Calculated properties

* orthorhombic Mg2Cd3S3Se2 [Imm2, #44], uniaxial strain ε = -1% along [001]: HSE longest Cd bond length in the first coordination shell 2.641 angstrom, mean transverse normal strain 0.406 %
* NiCo2HfO6 [R3]: GGA-PBEsol atomic volume 9.5 Å3/atom
* orthorhombic SrCaPb2Te4 [Imma, #74], Imma site ordering, fraction of unlike pairs = 46%: r²SCAN atomic volume 35.3 Å3/atom
* orthorhombic Mo2Co3Si4 [Imm2, #44]: r²SCAN density of states within about 0.2 eV of the Fermi energy 0.743 states/eV per atom